With DFT (PBEsol), we obtain for O6 Pb1 Sn1 Ti2 (P4/mmm, no. 123) (remark: doubtful) a conduction-band effective mass of 0.64 m₀.

With DFT (PBEsol), we obtain for Ca2 N1 (R3̄m, no. 166) a ρ0λ within the basal plane of 22.04 10⁻¹⁶ Ω m² and a ρλ along the c-axis of 247.6 10⁻¹⁶ Ω m².

With MACE-MPA-0 (machine-learned potential), we obtain for C1 Si1 Ta1 V1 (R3m, no. 160) a frequency of the lowest Γ-point optical mode (negative values denote imaginary frequencies) of 100.4 cm⁻¹.

With DFT-LDA, we obtain for a 2D sheet of ordered WS₁.₅Se₀.₅ (biaxial strain ε∥ = +1%) (remark: doubtful) a valence band maximum below the vacuum level of 5.62 eV.